[PBEsol on HSE06 geometries] C [Fd-3m, No. 227], substitutional N atom complexed with the vacancy, charge 0, spin 1/2, about Cs symmetry, nucleus: C with 4 C at 1.54 to 1.57 Å, 4.4 Å from the atom with the most spin, mean of 2 alike (remark: may be spin-contaminated): isotropic ¹³C hyperfine coupling a = -12.8 MHz, axial ¹³C hyperfine coupling b (A∥ = a + 2b) = -2.20 MHz, net spin on the atom (in its Voronoi cell) = -0.018 electrons
[DFT-HSE06] 4H-SiC, Ca at the Si position, 4H polytype, charge +1, spin 3/2, on the quasi-cubic site of Si, about Cs symmetry, nucleus: C with 4 Si at 1.88 to 1.89 Å, 2.86 Å from the atom with the most spin, mean of 2 alike (remark: a state with opposed spins is lower; the ground state is unsure): isotropic ¹³C hyperfine coupling a = 4.83 MHz, axial ¹³C hyperfine coupling b (A∥ = a + 2b) = 2.04 MHz, net spin on the atom (in its Voronoi cell) = 0.053 electrons, net s spin on the atom (in its PAW sphere) = 0.003 electrons, net p spin on the atom (in its PAW sphere) = 0.032 electrons
[DFT-HSE06] α-Al2O3 [R-3c], C on Al's site next to La on Al's site, charge 0, spin 1/2, about C1 symmetry, nucleus: C with 3 O at 1.34 to 1.42 Å, part of the defect and with the most spin: isotropic ¹³C hyperfine coupling a = 677 MHz, axial ¹³C hyperfine coupling b (A∥ = a + 2b) = 74.2 MHz, net spin on the atom (in its Voronoi cell) = 0.688 electrons, net s spin on the atom (in its PAW sphere) = 0.098 electrons, net p spin on the atom (in its PAW sphere) = 0.374 electrons
[PBEsol on HSE06 geometries] ordered Hf0.5Zr0.5O2 [Pc, No. 7], C at the O position complexed with C at the O position, polar orthorhombic phase, Hf and Zr in alternate (001) planes, charge +1, spin 1/2, on the O site with 2 Hf and 2 Zr at a mean 2.19 Å and the O site with 2 Hf and 2 Zr at a mean 2.19 Å, about C1 symmetry, nucleus: C with 1 C at 1.30 Å, 2 Zr at 2.24 to 2.28 Å and 2 Hf at 2.43 to 2.62 Å, part of the defect and with the most spin (remark: this charge is never the stable one): isotropic ¹³C hyperfine coupling a = 2.29 MHz, axial ¹³C hyperfine coupling b (A∥ = a + 2b) = 22.3 MHz, net spin on the atom (in its Voronoi cell) = 0.252 electrons